DFT results

formula; symmetry; method; ΔEf [eV/atom]; lab value
paratellurite (TeO2); -; HSE06+D3; -1.0; formation enthalpy -77.3 kcal/mol (298 K)
cubic Bi4Na9Rb3; Pm-3m, #221; r2SCAN+rVV10; -0.5; -
monoclinic NbTaPr2O8; C2, #5; HSE; -3.3; -
orthorhombic Mo2Ta; Cmcm, #63; r²SCAN; -0.2; -
orthorhombic BiLaO2Se; Cmcm, #63; r²SCAN; -2.2; -
monoclinic LiAsP2O7; C2, #5; r²SCAN; -2.1; -
tetragonal BeLi2GeS4; I-4, #82; r²SCAN; -1.1; -
Ti5Sn3O16; P-4m2; r2SCAN+U; -2.7; -